Calculated properties

## K2Al2S3Te (C2)
PBEsol+D3(BJ) results
calculated bandgap: 3.1 eV

## In2GaTeSe2 (Cm), -3% uniaxial strain along [100]
rev-vdW-DF2 results
calculated minimum vertical band gap: 0.285 eV

## AsNS2F6 (C2/m)
PET-OMat-S+D3(BJ) (machine-learned potential) results
average volume per atom: 16 Å^3/atom

## Ti2RuGe2 (titanium ruthenium germanide) (P4/mbm)
r2SCAN+SOC results
average volume per atom: 15 Å^3/atom

## MgZnSn2As4 (magnesium zinc tin arsenide) (Fmm2)
SevenNet-0 (machine-learned potential) results
energy per atom referenced to the I-4 atomic arrangement: -2.789 meV atom⁻¹

## AgZn2AlTe4 (I-42m)
PBEsol results
remark: without LO-TO splitting
highest phonon wavenumber at q = 0 (without LO–TO splitting): 309 cm⁻¹

## ScTiPd6 (P4/mmm)
r2SCAN results
lattice parameter a: 3.938 angstrom
c: 7.878 angstrom
ρ_calc: 9.941 g/cm³
average nearest-neighbor distance: 2.750 angstrom
shortest Ti–neighbor distance in the first coordination shell: 2.739 angstrom
maximum first-shell Ti–neighbour separation r_max: 2.785 angstrom

## Lu5CSe4 (I4/m)
r2SCAN results
ρ_calc: 9.585 g/cm³
average nearest-neighbor distance: 2.572 angstrom
lattice parameter a: 8.722 angstrom
c: 5.478 angstrom
mean bond length between the Lu site and its 6 nearest neighbours: 2.769 angstrom

## intermetallic Co2Pt3Ni2 (I4mm), +1.2% uniaxial strain along [110]
SevenNet-0 (machine-learned potential) results
average volume per atom: 13 Å^3/atom

## FeCo4Pt6Mn (Pmm2)
HSEsol results
calculated bandgap: 0.0 eV

## 2H-WTe2, at 4 GPa
TM results
remark: doubtful
harmonic average of the effective mass of holes over crystal directions: 1.148 mₑ

## intermetallic La4PtCu2Pd (Pmm2)
PET-OMat-S (machine-learned potential) results
average volume per atom: 26 Å^3/atom

## Pb4SnSe2Te3 (R3m)
MACE-MPA-0 (machine-learned potential) results
E_f: -0.5 eV atom⁻¹

## MoTlCl6 (molybdenum thallium chloride) (Fm-3m)
PBEsol results
average volume per atom: 40 Å^3/atom

## ordered Ga0.75Al0.25N (Cm)
PBEsol results
E_f: -0.8 eV atom⁻¹

## YCuZnIn2 (I4mm), on the lattice of YCuZnAl2
r2SCAN results
density of states within about 0.2 eV of the Fermi energy: 0.338 states/eV per atom